[B3LYP-D4/C-PCM] the fourth transition state in the aqueous cleavage of the Si-As bond of SiH2(OH)-AsH2 (a cluster model of arsenic-doped silicon) by HF with H3O⁺, 3 further explicit waters, etchant at 1 mol/L, its parts already together, associative path; at this point: Si-As breaks: Si-As distance (bond to the leaving group) = 2.604 Å, magnitude of the imaginary frequency = 124 cm-1